Calculated properties

r²SCAN+rVV10 gives the etch step (*O)3Si(CH3) + H2O(g) → (*O)3Si(OH) + CH4(g) (H2O replacing CH3) on a-SiO₂ surface at a coverage of 4.1 Si-CH₃ nm⁻² (initial coordination shell of the reacting Si: 3 O at 1.62, 1.64 and 1.67 Å plus 1 C at 1.85 Å, scissile bond 1.85 Å, supercell area 1.45 nm²) (remark: may include the release of crowding strain; one patch of a glass that a learned potential made; one site of one small amorphous model) a Si–O distance of the newly created bond at the product geometry of 1.63 Å.